Computed values

trigonal NaLi2H3 in P-3m1, uniaxial [11-20] strain of -1%; DFT (PBEsol); mean transverse strain ε_trans 0.135 %
tetragonal BaHfZn2 in P4/mmm, uniaxial [110] strain of -1%; DFT (PBEsol); mean transverse strain ε_trans 0.177 %
anatase TiO2 in I41/amd, -0.5% uniaxial strain along [110]; DFT (PBE); mean transverse strain ε_trans 0.212 %
rhombohedral Pt2Te3 in R-3m, uniaxial [0001] strain of +2.4%; PBE+D3(BJ); mean transverse strain ε_trans -0.494 %
scheelite-type AgTcO4, uniaxial [001] strain of +2%; r2SCAN meta-GGA; mean transverse strain ε_trans -0.805 %
hexagonal WSiC2 in P63mc, uniaxial [11-20] strain of +3%; DFT (PBE); mean transverse strain ε_trans -0.716 %
trigonal CsScMo2O8 in P-3m1, uniaxial [1-100] strain of -0.5%; DFT (PBE); mean transverse strain ε_trans 0.180 %
hexagonal Co6ZrSiGe5 in P-6m2, uniaxial [1-100] strain of +1%; DFT (PBEsol); mean transverse strain ε_trans -0.212 %